{"formula": "Hf3ZrN4", "sg": "Imm2", "xc": "MACE-MPA-0 (machine-learned potential)", "enthalpy of formation [eV per atom]": -1.8}
{"formula": "ordered In0.5Al0.5P", "sg": "P3m1", "xc": "RPBE", "remark": "doubtful: it includes the strain energy of another functional's geometry", "enthalpy of formation [eV per atom]": -0.4}
{"formula": "MgNi4S6", "sg": "R-3", "xc": "DFT-PBEsol", "enthalpy of formation [eV per atom]": -0.5}
{"formula": "cadmium zirconium antimonide CdZrSb2", "sg": "P3m1", "xc": "DFT (LDA)", "remark": "doubtful: it includes the strain energy of another functional's geometry", "enthalpy of formation [eV per atom]": -0.1}
{"formula": "ordered Cd0.5Mg0.5AlGaO4", "sg": "Imm2", "xc": "SevenNet-0 (machine-learned potential)", "enthalpy of formation [eV per atom]": -2.3}
{"formula": "Ni3RuAl4 intermetallic", "sg": "Im-3m", "xc": "DFT-PBEsol", "enthalpy of formation [eV per atom]": -0.7}
{"formula": "hafnium tin zirconium sulfide Hf3SnZr4S16", "sg": "C2/m", "xc": "rev-vdW-DF2", "enthalpy of formation [eV per atom]": -1.6}
{"formula": "ordered PdGe0.5Si0.5", "sg": "P2_1/m", "xc": "MACE-MPA-0 (machine-learned potential)", "enthalpy of formation [eV per atom]": -0.5}